Simulation summary

With r²SCAN+rVV10, we obtain for Zn₂Al₁₀Ga₃P₆As₉ (space group Cm) (distant dopant pair) (remark: doubtful) a pair interaction energy E_int (negative values indicate attraction) of 0.004 eV. With PET-OMat-S (machine-learned potential), we obtain for Nb4TaIr11 (space group P4/mmm) (middle pair) a pair interaction energy E_int (negative values indicate attraction) of -0.116 eV. With PET-MAD-S 1.6 (machine-learned potential), we obtain for In6Ga2P2As5Te (space group Cm) (close pair) a pair interaction energy E_int (negative values indicate attraction) of 0.582 eV. With HSE06, we obtain for ordered PdAl₀.₈₇₅Ga₀.₁₂₅ (space group I4/mmm) (pair in the close arrangement) (remark: doubtful: it includes the strain energy of another functional's geometry) a pair interaction energy E_int (negative values indicate attraction) of -0.003 eV. Calculations on Ga₆In₂AsSe₇ (space group P1) (distant dopant pair) with HSE06+D3(BJ) (remark: doubtful: it includes the strain energy of another functional's geometry) yield a pair interaction energy E_int (negative values indicate attraction) of -0.220 eV. With r²SCAN+SOC, we obtain for Cu₂Ru₆Ti₇Ta (space group Cm) (pair in the close arrangement) (remark: doubtful: it includes the strain energy of another functional's geometry) a pair interaction energy E_int (negative values indicate attraction) of 0.053 eV. Calculations on CdZn₁₁S₂Se₁₀ (space group P1) (dopant pair: middle) with Stillinger-Weber (force field) (remark: doubtful: the cell, or its vacuum, may be too small for this result) yield a pair interaction energy E_int (negative values indicate attraction) of -0.013 eV. Calculations on Al₆In₅CdN₁₂ (space group Pmm2) (distant dopant pair) with r²SCAN+D3(BJ) yield a pair interaction energy E_int (negative values indicate attraction) of -0.040 eV. With PBEsol, we obtain for Ga₉Au₁₀Zn₂Sb₉ (space group P3) (distant dopant pair) (remark: doubtful: the reference from which the result counts may be unsound) a pair interaction energy E_int (negative values indicate attraction) of -0.124 eV. Calculations on BiTa₄S₇ (space group Cm) (dopant pair: middle) with TM (remark: doubtful: it includes the strain energy of another functional's geometry) yield a pair interaction energy E_int (negative values indicate attraction) of 0.052 eV. With r2SCAN, we obtain for Ge7SbSi16 (space group P-3m1) (far pair) a pair interaction energy E_int (negative values indicate attraction) of 0.121 eV. Calculations on Se₁₈S₈I (space group C2) (dopant pair: middle) with rVV10 yield a pair interaction energy E_int (negative values indicate attraction) of -0.277 eV. With PET-OMat-S (machine-learned potential), we obtain for Si₆Ge₅S (space group Cm) (pair in the close arrangement) a pair interaction energy E_int (negative values indicate attraction) of -1.132 eV. Calculations on Pd₄Pt₅IrSi₅ (space group C2) (distant dopant pair) with r²SCAN+SOC (remark: doubtful: it includes the strain energy of another functional's geometry) yield a pair interaction energy E_int (negative values indicate attraction) of -0.087 eV. With r2SCAN, we obtain for Ba₄Te₂PS₇ (space group Cm) (dopant pair: middle) (remark: doubtful: the reference from which the result counts may be unsound) a pair interaction energy E_int (negative values indicate attraction) of -0.798 eV. With PET-OMAD-S (machine-learned potential), we obtain for Ta8NiB6 (space group C2/m) (far pair) a pair interaction energy E_int (negative values indicate attraction) of -0.022 eV. Calculations on SnBGe₁₀ (space group P1) (dopant pair: middle) with GFN1-xTB (tight binding) yield a pair interaction energy E_int (negative values indicate attraction) of -0.032 eV. Calculations on W8Ge2GaSi13 (space group I4mm) (close pair) with mBEEF (remark: doubtful: it includes the strain energy of another functional's geometry) yield a pair interaction energy E_int (negative values indicate attraction) of 0.170 eV. Calculations on Zn₂Au₅Pt (space group R3̄m) (distant dopant pair) with r²SCAN+SOC (remark: doubtful: it includes the strain energy of another functional's geometry) yield a pair interaction energy E_int (negative values indicate attraction) of -0.177 eV. Calculations on CaSb₇Te₆ (space group R3m) (distant dopant pair) with SOGGA (remark: doubtful: it includes the strain energy of another functional's geometry) yield a pair interaction energy E_int (negative values indicate attraction) of 1.756 eV. Calculations on Zr5TaAsN5 (space group P1) (middle pair) with HSE06 (remark: doubtful: it includes the strain energy of another functional's geometry) yield a pair interaction energy E_int (negative values indicate attraction) of -1.232 eV. With BEEF-vdW, we obtain for GaCd₅Be₂Se₈ (space group I222) (distant dopant pair) (remark: doubtful: it includes the strain energy of another functional's geometry) a pair interaction energy E_int (negative values indicate attraction) of -0.280 eV. With PBEsol, we obtain for AlGa₅MgN₂P₅ (space group P1) (distant dopant pair) (remark: doubtful) a pair interaction energy E_int (negative values indicate attraction) of -1.184 eV. With HISS, we obtain for Ga₂Ag₄LaCa₅ (space group Cmmm) (pair in the close arrangement) (remark: doubtful: it includes the strain energy of another functional's geometry) a pair interaction energy E_int (negative values indicate attraction) of -0.094 eV. With PET-OMat-S (machine-learned potential), we obtain for Bi₁₀Sn₂Se₉O₁₂ (space group Cm) (distant dopant pair) (remark: doubtful: the cells may differ in a second way, such as a distortion that only some of them made, so their differences needn't come from the stated change) a pair interaction energy E_int (negative values indicate attraction) of 0.185 eV. Calculations on Cr₇Ge (space group P4/mmm) (dopant pair: middle) with MACE-MPA-0 (machine-learned potential) yield a pair interaction energy E_int (negative values indicate attraction) of 0.065 eV. Calculations on AlGa₆TiAs₈ (space group P1) (distant dopant pair) with HSE06 (remark: doubtful: it includes the strain energy of another functional's geometry) yield a pair interaction energy E_int (negative values indicate attraction) of 0.561 eV. With HSE06, we obtain for In2Ga5GeP2Sb6 (space group P1) (far pair) (remark: doubtful: it includes the strain energy of another functional's geometry) a pair interaction energy E_int (negative values indicate attraction) of -0.169 eV. With BEEF-vdW, we obtain for CoAl₁₃Nb₁₂ (space group P2/m) (distant dopant pair) (remark: doubtful: it includes the strain energy of another functional's geometry) a pair interaction energy E_int (negative values indicate attraction) of 0.190 eV. With PBEsol, we obtain for Sn₂Ga₁₉P₁₅Sb₆ (space group Cm) (pair in the close arrangement) a pair interaction energy E_int (negative values indicate attraction) of 0.026 eV. With PET-OMat-S+D3(BJ) (machine-learned potential), we obtain for GaIn₇GeP₇ (space group P1) (dopant pair: middle) a pair interaction energy E_int (negative values indicate attraction) of 0.164 eV. Calculations on Cu₆PdAg₉ (space group C2/m) (distant dopant pair) with EAM (force field) yield a pair interaction energy E_int (negative values indicate attraction) of -0.005 eV.